DFT results

[r2SCAN+U, at 300 K with vibrations] Cr₄SiS₈ (space group F4̄3m): atomic volume at 300 K with phonon contributions (r2SCAN+U) = 18.85 A^3/atom
[r2SCAN+U with independent particles and r2SCAN+U's gap] ScVO3 (space group Ibca): polarization anisotropy of the absorption onset = 0.19 eV, ε_∞ (IPA) = 5.06, α(589 nm) = 3.19 per μm, photovoltaic efficiency limit for an absorber thickness of 30 nm = 3.24 %
[r²SCAN] LuCu₄In (space group F4̄3m): shear modulus of elasticity = 64 GPa, Young's modulus = 164 GPa
[r2SCAN+rVV10] Y5As4Te (space group Immm): crystal density = 5.72 g/cm³, formation energy ΔE_cp relative to the most competing phases = 15 meV per atom, cohesive energy of the solid = 5.46 eV per atom, Fermi-level density of states = 0.19 per eV per atom
[r²SCAN] HfTiSb (space group Pnma): formation energy from the elements = -0.59 eV per atom
[r²SCAN] Mg₂CoCr₃S₈ (space group R3̄m) (remark: without scattering by spins): lattice thermal conductivity κ_a at 300 K from r2SCAN BTE calculations = 19.98 W m⁻¹ K⁻¹, r2SCAN lattice thermal conductivity κ_L in the b direction at 300 K from the phonon Boltzmann equation = 19.98 W m⁻¹ K⁻¹, lattice thermal conductivity along the c axis at 300 K (BTE, r2SCAN) = 20.61 W m⁻¹ K⁻¹, isotropic average of the lattice thermal conductivity tensor at 300 K without isotopic disorder (phonon Boltzmann equation, r2SCAN meta-GGA) = 20.54 W m⁻¹ K⁻¹, phonon thermal conductivity κ_ph in the direction where it is highest, from the Boltzmann equation with r2SCAN at 300 K = 20.61 W m⁻¹ K⁻¹
[r²SCAN] Ta3Al2C (space group P4132): line resistivity at 8 nm linewidth and 300 K (square cross-section, r2SCAN) = 119.8 micro-ohm cm
[HSE06, on the structure from r2SCAN, of the electrons alone, at long wavelengths] LiInS2 (space group Pna21): Δn (HSE06) = 0.041, n_HSE06 = 2.113; vs measured: refractive index 2.0703 (single crystal, at 10000 nm, greatest principal value, as-grown)
[r2SCAN with the coupling to phonons] Ti₂Pd₃ (space group Cmcm): electronic heat capacity coefficient calculated with r2SCAN, after any correction for spin-orbit interaction = 10.61 mJ/(mol K²)
[PBEsol] Fe₃Zn₁₀ (space group Fmm2): average phonon-limited current spin polarization = 81 %, highest spin polarisation of the phonon-limited conductivity along any direction = 92 %, magnitude of the mean phonon-limited current spin polarization = 81 %, phonon-limited resistivity along the most conductive direction at 300 K = 47.39 micro-ohm cm
[r²SCAN] SrMn₂P₂ (space group I4/mmm): magnetization M = 0.00 Bohr magnetons per atom
[r2SCAN, for the best-conducting or the mean polarisation] LaFe2Ge2 (space group I4/mmm) (remark: above a zero of ε1 at 0.81 eV that is too damped to count): lowest plasmon energy (best-conducting or mean polarization) = 15.06 eV